Computed values

gaseous MoCl(CO)4, name: tetracarbonylchloromolybdenum
functional: ωB97X-D3(BJ)
θ_max(C–Mo–Cl): 134 deg